First-principles data

Formula & Functional & Remark & Cahill-Watson-Pohl minimum thermal conductivity at T = 300 K [W m-1 K-1] & High-temperature minimum thermal conductivity (Cahill model) [W m-1 K-1] & Longitudinal sound velocity [km s⁻¹] & Transverse elastic wave velocity [km s⁻¹] \\
\hline
amorphous Ga50In43Zn7 oxide & r²SCAN+rVV10 & a learned potential made the glass & 0.93 & 1.0 & 4.97 & 2.57 \\